Simulation summary

Formula & Symmetry & System & Theory & Remark & Result \\
\hline
trigonal Mg$_{2}$Zn$_{4}$SSe$_{5}$ & No. 156 & - & PBE & - & energy of formation -0.89 eV per atom \\
SrPt2 & Fd-3m & - & PET-OMat-S (machine-learned potential) & - & volume 20.4 Å³ per atom \\
orthorhombic ScS (scandium monosulphide) & No. 71 & - & SCAN & - & density of states within about 0.4 eV of the Fermi level 0.489 states/eV per atom \\
trigonal Cu$_{2}$GaAlO$_{4}$ & No. 164 & neutral O-site vacancy (VO) (next to 1 Cu and 3 Ga), 32-atom cell & PBEsol & - & mean outward shift of the defect site's first shell of neighbours -0.121 Å; largest shift of a host atom 0.306 Å \\
trigonal Ba$_{2}$SrZr$_{3}$O$_{9}$ & No. 164 & - & PBE & - & volume 15.0 Å³ per atom \\
Ta3Nb5 & Pmmm & - & r²SCAN & - & density of states within about 0.4 eV of the Fermi level 1.349 states/eV per atom \\
trigonal InGaS$_{2}$ & No. 156 & sheet, 3 layers & LDA & doubtful & ionization potential 5.81 eV \\
trigonal InAlPSb & No. 156 & Mg at the In position (MgIn), 25% Mg & PBE+D3(BJ) & - & density of states within about 0.4 eV of the Fermi level 0.149 states/eV per atom \\
HfZrN2 & P-6m2 & (11-20) surface, 6.2 Å film & LDA & - & work function 4.02 eV \\
rhombohedral Ni$_{6}$Al$_{2}$In$_{7}$ & No. 146 & - & LDA & doubtful: it includes the strain energy of another functional's geometry & energy of formation -0.22 eV per atom \\
B3N2P & P3m1 & Si substituting for P, 1 in 4 & r²SCAN & - & lattice constant a 2.759 Å; lattice constant c 7.026 Å; mean distance from the doped site to its 4 nearest neighbours 1.899 Å; change in volume per atom -0.283 % \\
cubic BaSr$_{3}$ & No. 225 & - & r²SCAN & - & density of states within about 0.4 eV of the Fermi level 1.416 states/eV per atom; shear modulus (Hill average) 6.00 GPa; Young's modulus (Hill average) 15.22 GPa; energy of mixing from Ba and Sr in the Im-3m structure -0.445 meV/atom; Poisson's ratio (Hill average) 0.269 \\
CsBiF$_{6}$ (caesium hexafluorobismuthate) & - & (11-20) film, about 8 Å thick, with Cl for the outermost F & PBEsol & - & ionization potential 8.39 eV \\
Hg$_{6}$Si$_{2}$O$_{7}$ & - & Zn at the Hg position (ZnHg) (site 2 of 2) in a sheet, 8.33% Zn & PBEsol & - & ionization potential 5.71 eV \\
TaSi2 & - & (0001) film, about 9 Å thick, with As for the outermost Si & PBE & - & work function 4.42 eV \\
cubic Si$_{7}$C & No. 215 & - & MACE-MPA-0 (machine-learned potential) & - & energy of formation 0.17 eV per atom \\